Simulation summary

We ran r2SCAN on an extra oxygen atom in an interstitial position near the SiO₂/SiC(11̄00) boundary (4H polytype) (5.5 Å from interface 2 inside 4H-SiC, 1 C + 1 Si bonds in charge state 0, 4 Si bonds in charge state -2) (remark: one site in one model; its depth differs with its charge; the same calculation in HSE06 missed its lab check) and found that its position of the 0/-2 charge transition level relative to the valence-band maximum of 4H-SiC is 2.07 eV.